{"compound": "vacancy-ordered double perovskite cesium hexachlorotungstate(IV)", "system": "(110) slab, film thickness 3.6 Å", "method": "vdW-DF-C09", "electronic DOS in a window of about ±0.2 eV centered on the Fermi energy [states/eV per atom]": 1.743}
{"compound": "tantala", "system": "(010) thin film, ~13 Å thick, outermost O replaced by S", "method": "PBEsol", "electronic DOS in a window of about ±0.2 eV centered on the Fermi energy [states/eV per atom]": 0.558}
{"compound": "intermetallic CoPt", "system": "(001) thin film, ~9 Å thick ({10-10} of the parent hexagonal lattice), outermost Pt replaced by Rh", "method": "PBE", "electronic DOS in a window of about ±0.2 eV centered on the Fermi energy [states/eV per atom]": 1.179, "degree of spin polarisation around EF [%]": -48.45, "highest spin magnetic moment among all atomic sites [Bohr magnetons]": 1.930}
{"compound": "PdNiGeSi (010)", "space_group": "P2₁/m, #11", "system": "film thickness 3.4 Å", "method": "r2SCAN", "electronic DOS in a window of about ±0.2 eV centered on the Fermi energy [states/eV per atom]": 0.431}
{"compound": "Pt₂STe", "space_group": "R3m, #160", "method": "LDA", "electronic DOS in a window of about ±0.2 eV centered on the Fermi energy [states/eV per atom]": 0.527, "Fermi velocity averaged over the Fermi surface [10⁵ m/s]": 6.576}
{"compound": "GeSiCSn", "space_group": "P3m1, #156", "method": "PBE+D3", "electronic DOS in a window of about ±0.2 eV centered on the Fermi energy [states/eV per atom]": 0.053}
{"compound": "hcp Rh", "space_group": "P63/mmc", "system": "(0001) surface, 10.8 Å film", "method": "PBEsol", "electronic DOS in a window of about ±0.2 eV centered on the Fermi energy [states/eV per atom]": 1.673}
{"compound": "hafnium zirconium nitride HfZrN₂", "space_group": "P6̄m2, #187", "system": "(112̄0) slab, film thickness 9.4 Å", "method": "PBE", "electronic DOS in a window of about ±0.2 eV centered on the Fermi energy [states/eV per atom]": 0.493}
{"compound": "Hf3ZrN4", "space_group": "C2/m", "method": "PBEsol", "electronic DOS in a window of about ±0.2 eV centered on the Fermi energy [states/eV per atom]": 0.305, "VRH shear modulus G [GPa]": 167.6, "Young's modulus (Voigt–Reuss–Hill average) [GPa]": 419.8, "Poisson's ratio from the Hill-averaged bulk and shear moduli": 0.252, "longitudinal wave velocity of the polycrystalline aggregate [km/s]": 6.400, "transverse sound velocity vt of the polycrystalline aggregate [km/s]": 3.684}
{"compound": "D019 lanthanum trialuminide", "method": "WC", "remark": "doubtful", "electronic DOS in a window of about ±0.2 eV centered on the Fermi energy [states/eV per atom]": 0.314}
{"compound": "titanium diantimonide", "system": "(101) thin film, ~11 Å thick, outermost Sb replaced by Pb", "method": "PBE", "electronic DOS in a window of about ±0.2 eV centered on the Fermi energy [states/eV per atom]": 0.644}
{"compound": "AuIn", "space_group": "P4/mmm", "system": "(110) surface, 15.6 Å film", "method": "PBEsol", "remark": "doubtful", "electronic DOS in a window of about ±0.2 eV centered on the Fermi energy [states/eV per atom]": 0.306}
{"compound": "rutile tungsten dioxide (001)", "space_group": "P4₂/mnm, #136", "system": "film thickness 4.1 Å", "method": "PBE", "electronic DOS in a window of about ±0.2 eV centered on the Fermi energy [states/eV per atom]": 0.292}
{"compound": "TiAlN2", "space_group": "P3m1", "system": "(11-20) surface, 4.7 Å film", "method": "r2SCAN", "electronic DOS in a window of about ±0.2 eV centered on the Fermi energy [states/eV per atom]": 0.411}
{"compound": "hcp silver (0001)", "space_group": "P6₃/mmc, #194", "system": "film thickness 4.7 Å", "method": "SCC-DFTB (tight binding)", "electronic DOS in a window of about ±0.2 eV centered on the Fermi energy [states/eV per atom]": 0.346}
{"compound": "intermetallic Co₂CuAl", "system": "(001) thin film, around 8 Å in thickness, indices relative to the ordered structure's axes, outermost Al exchanged for In", "method": "LDA (VWN)", "electronic DOS in a window of about ±0.2 eV centered on the Fermi energy [states/eV per atom]": 1.093, "degree of spin polarisation around EF [%]": -51.94, "highest spin magnetic moment among all atomic sites [Bohr magnetons]": 1.403}
{"compound": "intermetallic MoCrAl (110)", "space_group": "I4mm, #107", "system": "film thickness 6.6 Å", "method": "PW91", "remark": "doubtful", "electronic DOS in a window of about ±0.2 eV centered on the Fermi energy [states/eV per atom]": 0.813}
{"compound": "yttrium aluminum silicide Y₂AlSi₂", "space_group": "Immm, #71", "system": "(100) slab, film thickness 4.1 Å", "method": "LDA", "remark": "doubtful", "electronic DOS in a window of about ±0.2 eV centered on the Fermi energy [states/eV per atom]": 0.504}
{"compound": "intermetallic CuAl", "system": "(110) thin film, ~10 Å thick, outermost Al replaced by Au", "method": "PBEsol", "electronic DOS in a window of about ±0.2 eV centered on the Fermi energy [states/eV per atom]": 0.320}
{"compound": "In2Au3Sb5", "space_group": "R3m", "system": "(11-20) surface, 6.7 Å film", "method": "WC", "remark": "doubtful", "electronic DOS in a window of about ±0.2 eV centered on the Fermi energy [states/eV per atom]": 0.268}
{"compound": "WGeSi", "space_group": "Cmmm", "method": "PBEsol", "electronic DOS in a window of about ±0.2 eV centered on the Fermi energy [states/eV per atom]": 0.195}
{"compound": "intermetallic PtCuAl₄ (100)", "space_group": "I422, #97", "system": "film thickness 12.3 Å", "method": "r2SCAN", "electronic DOS in a window of about ±0.2 eV centered on the Fermi energy [states/eV per atom]": 0.388}
{"compound": "intermetallic SrAl₄ (100)", "space_group": "I4/mmm, #139", "system": "film thickness 11.0 Å", "method": "PBEsol", "electronic DOS in a window of about ±0.2 eV centered on the Fermi energy [states/eV per atom]": 0.389}
{"compound": "Co2NiSi6", "space_group": "I4/mmm", "method": "r2SCAN", "electronic DOS in a window of about ±0.2 eV centered on the Fermi energy [states/eV per atom]": 0.235}